Computed values

ZrCl4 adsorbed on the clean m-HfO2(001) surface, intact molecule, surface coverage 0.95 nm^-2 by r²SCAN+rVV10 (remark: partly dissociated, with a bond stretched by over 18%; the surface is metastable, as it has a lower form; a bond of the surface opens) => energy cost of deforming the surface to its adsorbed geometry 2.95 eV, distortion energy of the adsorbate, E_dist,ads 3.05 eV, adsorbate-surface interaction energy relative to the deformed fragments -10.40 eV, nonlocal dispersion component of E_ads -0.66 eV, zero-point energy change upon adsorption (ΔZPE) 0.05 eV, highest adsorbate harmonic frequency 419 cm^-1
VCl4 adsorbed on α-cristobalite SiO2(101) with 4.9 × 10¹⁴ single silanols per cm², intact molecule, surface coverage 0.61 nm^-2 by r²SCAN+rVV10 => energy cost of deforming the surface to its adsorbed geometry 0.17 eV, distortion energy of the adsorbate, E_dist,ads 0.46 eV, adsorbate-surface interaction energy relative to the deformed fragments -1.28 eV, nonlocal dispersion component of E_ads -0.29 eV, zero-point energy change upon adsorption (ΔZPE) 0.02 eV, highest adsorbate harmonic frequency 474 cm^-1
Ta(NtBu)(NEt2)3 adsorbed on Si(111), with one H on each top Si atom, intact molecule, surface coverage 0.65 nm^-2 by r²SCAN+rVV10 => energy cost of deforming the surface to its adsorbed geometry 0.01 eV, distortion energy of the adsorbate, E_dist,ads 0.03 eV, adsorbate-surface interaction energy relative to the deformed fragments -0.73 eV, nonlocal dispersion component of E_ads -0.66 eV
O2 on a-Al2O3 with 7.2 F per nm², intact molecule, surface coverage 0.90 nm^-2 by r²SCAN+rVV10 (remark: one small patch, and a learned potential made the glass; the surface is metastable, as it has a lower form) => energy cost of deforming the surface to its adsorbed geometry 0.04 eV, distortion energy of the adsorbate, E_dist,ads 0.00 eV, adsorbate-surface interaction energy relative to the deformed fragments -0.32 eV, nonlocal dispersion component of E_ads -0.09 eV, zero-point energy change upon adsorption (ΔZPE) 0.03 eV, highest adsorbate harmonic frequency 1610 cm^-1